DFT results

1. cesium chromate(001) surface [C2/m], treated as non-magnetic: r²SCAN+U surface energy γ 0.15 J/m²